Computed values

According to r²SCAN+rVV10, the (110) surface of HgSbAs (I212121) has a γ_surf of 0.39 J/m2.
At the r²SCAN+rVV10 level, the (100) surface of Li2SiO3 (Cmc21) shows a γ_surf of 0.81 J/m2.
At the DFT-r2SCAN level, the (331) face of TcNi7 (Fm-3m, No. 225) shows a γ_surf of 2.43 J/m2.
According to DFT-r2SCAN, the (01-11) face of alpha-Zr2N2S has a γ_surf of 1.07 J/m2.
According to DFT-r2SCAN, the (110) surface of Ag2GaBO4 (I-4) has a γ_surf of 0.96 J/m2.
According to DFT-r2SCAN, the (110) face of CaLa2Bi2 (P4/mbm, No. 127) has a γ_surf of 0.74 J/m2.
At the DFT-r2SCAN level, the (122) face of Li3Cu13 (Amm2, No. 38) shows a γ_surf of 1.35 J/m2.
At the DFT-r2SCAN level, the (100) face of ReCoBe (Imma, No. 74) shows a γ_surf of 3.13 J/m2.